BaSr2 in R-3m was studied in r2SCAN, where its plasma frequency ωp equals 1.69 eV, its Fermi velocity vF (rms) equals 2.96 ×10⁵ m/s, its bulk resistivity × electron mean free path equals 56.7 ×10⁻¹⁶ Ω m², its minimum plasma frequency equals 1.67 eV, its maximum Drude plasma frequency equals 1.71 eV and its ρλ along the most favorable axis equals 53.3 ×10⁻¹⁶ Ω m².
Ba2Zr2O5 in P4/mmm, #123 was studied in r2SCAN, where its plasma frequency ωp equals 0.84 eV, its Fermi velocity vF (rms) equals 3.20 ×10⁵ m/s, its bulk resistivity × electron mean free path equals 238 ×10⁻¹⁶ Ω m², its minimum plasma frequency equals 0.80 eV, its maximum Drude plasma frequency equals 0.86 eV and its ρλ along the most favorable axis equals 228 ×10⁻¹⁶ Ω m².